First-principles data

TiCuAl2 [R-3m], (11-20) surface, 5.6 Å film | HISS | theoretical band gap 0.00 eV
Ni₉Pb₂Ge [#164] | r2SCAN+rVV10 | theoretical band gap 0.00 eV
BeHgS₂ (100) [#31], 5.5 Å film | HSE06 | theoretical band gap 3.04 eV
Sr₆MgAg (100) [#139], 8.6 Å film | HSE06 | theoretical band gap 0.00 eV